monoclinic ZnCa3Sr [Cm], neutral calcium vacancy (site 3 of 6), simulation box of 30 atoms | DFT-HSE06 | DOS near E_F (about ±0.4 eV) 0.875 states/eV per atom
orthorhombic Sc3Se2S(100) surface [Immm], 3.7 Å thin film | DFT-PBEsol | DOS near E_F (about ±0.2 eV) 0.720 states/eV per atom
Mn3Co2Te6 [R-3] | DFT (LDA) (remark: doubtful: it includes the strain energy of another functional's geometry) | E_mix (ref. Co5Te6 and Mn5Te6, both R-3) 9.939 meV per atom
hexagonal Zr4C2SbAs [P-6m2], neutral zirconium vacancy (site 2 of 2), simulation box of 32 atoms | MS0 | DOS near E_F (about ±0.4 eV) 0.415 states/eV per atom
orthorhombic Ag5Au5Ba2 [Pmmm], neutral silver vacancy (next to 3 Ag and 5 Au), simulation box of 24 atoms | DFT-HSE06 | DOS near E_F (about ±0.4 eV) 0.333 states/eV per atom
monoclinic InPdBa(110) surface [C2/m], 8.8 Å thin film | PET-OMat-S (machine-learned potential) | surface energy σ 0.66 J/m²
tetragonal Ru2VNb(110) surface [P4/mmm], 4.1 Å thin film | DFT-r2SCAN | mean nearest-neighbour distance 2.507 Å | z_max − z_min of the slab's atomic positions 2.004 Å | minimum interatomic distance 2.443 Å
tetragonal AgNiMg2 [P4/mmm], substitutional gold impurity at the silver site, sublattice concentration 1/8 | optB88-vdW | DOS near E_F (about ±0.4 eV) 0.411 states/eV per atom
tetragonal LuFr3F6 [I4/m], neutral francium vacancy (6-fold site), simulation box of 30 atoms | N12 | total spin magnetic moment of the cell 1 μB | largest local magnetic moment (spin contribution) 0.054 μB
cubic GaIn3 [Pm-3m] | DFT (LDA) | DOS near E_F (about ±0.4 eV) 0.475 states/eV per atom
Hf3ZrN2 [C2/m], neutral Zr vacancy, 36-atom cell | r²SCAN+rVV10 | DOS near E_F (about ±0.4 eV) 0.599 states/eV per atom
tetragonal Al2Mn2YC [P4/mmm], neutral manganese antisite on the aluminum site, simulation box of 24 atoms | AM05 | DOS near E_F (about ±0.4 eV) 0.622 states/eV per atom | degree of spin polarisation around E_F -15.07 % | total spin magnetic moment of the cell 11.28 μB | largest local magnetic moment (spin contribution) 3.107 μB
La3Cu2Zn7 [C2/m], (100) surface, 4.4 Å film | MACE-MPA-0 (machine-learned potential) | surface energy σ 0.90 J/m²
IrBiP [P21/c], (110) surface, 8.6 Å film | DFT-r2SCAN | electron work function 4.22 eV
Ge3Si [P3m1], Bi substituting for Si (site 1 of 4), 1 in 12 | MACE-MPA-0 (machine-learned potential) | substitution energy 0.86 eV
monoclinic Nb2SnZr7C4N6 [Cm], intermediate pair configuration | DFT-HSE06 | DOS near E_F (about ±0.4 eV) 0.211 states/eV per atom
hexagonal sodium peroxide(11-20) surface [P6_3/mmc], 7.4 Å thin film | DFT-PBEsol | electron affinity χ 1.14 eV
hexagonal Fe5Mn [P6/mmm] | PET-OMat-S (machine-learned potential) | formation energy 0.16 eV atom⁻¹
orthorhombic Al5NiPt4 [Cmmm] | DFT-HSE06 | formation energy -1.02 eV atom⁻¹
monoclinic ZrTl4Se4 [C2/m], nanosheet, 1 monolayer | r²SCAN+rVV10 | cleaving energy 0.46 J/m²
orthorhombic In3P2Sb [Pmm2] | DFT-PBEsol | formation energy -0.12 eV atom⁻¹
orthorhombic Ca2GeS4(001) surface [Fddd], 11.3 Å thin film | DFT-HSE06 | ionization potential (IP) 6.79 eV
monoclinic Cu4Sr3BaO8 [Cm] | DFT-PBEsol | ρ 5.551 g/cm^3 | mean nearest-neighbour distance 2.034 Å | unit-cell parameter a 7.356 Å | cell length b 7.881 Å | cell length c 8.281 Å | ∠(a, c) of the conventional cell 102.9 °
tetragonal Cr2WMo3Nb2N4 [I4mm] | SCAN+rVV10 (remark: doubtful: it includes the strain energy of another functional's geometry) | formation energy -0.66 eV atom⁻¹